Computed values

Within r2SCAN+rVV10, the reaction AsH3(g) → AsH2* + H* (dissociative adsorption) at the two atoms of one dimer (bare Si and bare Si) on biaxially strained (−3.0%) clean Si(001)-(2×1) (periodic surface cell, 2.22 nm²) is found to have a transition-state interatomic distance of the As–Si bond made in the reaction of 2.40 Å, a transition-state interatomic distance of the H–Si bond made in the reaction of 2.11 Å, a transition-state interatomic distance of the As–H bond broken in the reaction of 1.65 Å and a lower bound on ν_imag at the transition state of 866 1/cm.